Compound & Symmetry & Method & CIE 1976 lightness & Color coordinate a* & b* & CIE 1976 a,b chroma \\
\hline
hexagonal LaHg$_3$ & P6$_3$/mmc & r2SCAN & 77 & 10 & 9 & 13 \\
Ca2NiCuGa & Imm2 & r2SCAN & 81 & -3 & 3 & 4 \\
tetragonal Fe$_2$MnSi & P4/mmm & r2SCAN & 81 & 1 & 3 & 3 \\
hexagonal Sc$_3$NiCu$_2$Al$_3$ & P$\bar{6}$2m & r2SCAN & 80 & 1 & 3 & 3 \\
monoclinic Sc$_4$BiSbTe$_2$ & P2/m & r2SCAN+rVV10 & 66 & 0.00 & -2 & 2 \\
monoclinic Rh$_2$Cu$_5$ & C2/c & r2SCAN & 84 & 0.00 & 3 & 3 \\
rhombohedral WPd$_4$ & R$\bar{3}$m & r2SCAN & 87 & 1 & 3 & 3 \\
orthorhombic Mg$_3$Ag$_3$Au$_2$ & Pmmm & r2SCAN & 95 & -4 & 8 & 9 \\
hexagonal La$_2$PtTe & P6$_3$/mmc & r2SCAN+rVV10 & 58 & 8 & -10 & 12 \\
orthorhombic Mg$_5$RhPt$_6$ & Immm & r2SCAN & 83 & 0.00 & 2 & 2 \\
cubic TaMn$_4$Ru & F$\bar{4}$3m & r2SCAN & 82 & 0.00 & 1 & 1 \\
orthorhombic Zr$_3$Ni$_2$Si$_3$ & Cmcm & r2SCAN & 75 & 0.00 & 3 & 3 \\
Sc6Ni5Sn & Cmmm & r2SCAN & 68 & 0.00 & -6 & 6 \\
Y3Mg3CuZn2 & P-62m & r2SCAN & 85 & 1 & 9 & 9 \\
monoclinic YZrPt$_2$ & P2$_1$/m & r2SCAN & 73 & -2 & -3 & 4 \\
rhombohedral Sc$_4$Pt$_3$Ga & R$\bar{3}$m & r2SCAN & 69 & 7 & 15 & 16 \\